Calculated properties

| compound | system | theory | remark | transition level above valence band of monoclinic HfO2 (-1/-2) [eV] |
|---|---|---|---|---|
| oxygen interstitial near the interface between monoclinic HfO$_2$(001) and amorphous SiO$_2$ | m-HfO$_2$ side, d = 0.1 Å from interface 1, q = +2: bonded to 1 O, q = -2: bonded to 2 Si | r²SCAN | one site in one model; includes a wider rearrangement of the stack; not converged with the cell's size; its depth differs with its charge; the same calculation in HSE06 missed its lab check | 1.32 |